Simulation summary

Crystal, System, Functional, Remark, Result
180° polarization domain wall on (11-20) in wurtzite-structure Zn0.917Ca0.083O, "a-plane (armchair) inversion domain boundary, one random occupation of 240 lattice sites", r²SCAN+rVV10, -, a-axis lattice constant of the single-domain state 3.268 angstrom; unit-cell edge c of a single domain 5.219 angstrom
isolated neutral Al–V diatomic system, "lowest-lying state found, measured from the free-atom dissociation limit", scalar-relativistic PBE0, not checked against measurements, interaction energy at a separation of 1 Å 67.29 eV; interaction energy at a separation of 1.1 Å 42.51 eV; interaction energy at a separation of 1.2 Å 27.37 eV; interaction energy at a separation of 1.3 Å 17.98 eV; interaction energy at a separation of 1.4 Å 12.00 eV; interaction energy at a separation of 1.5 Å 7.981 eV
isolated neutral Ar–K diatomic system, "lowest state identified, atoms colliding head-on, vs. initial relative kinetic energy", scalar-relativistic ωB97M-V, not checked against measurements, minimum approach distance at an energy of 1000 eV 0.4623 angstrom; minimum approach distance at an energy of 3000 eV 0.2988 angstrom
gaseous Mo(NtBu)2Cl, name: bis(tert-butylimido)chloromolybdenum, r²SCAN-D4//ωB97X-D3(BJ), not checked against measurements, vertical IE 7.64 eV; first adiabatic ionization energy 7.16 eV; VEA 1.25 eV; EA_ad 1.44 eV; E(neutral) − E(anion) at the anion's equilibrium geometry 1.44 eV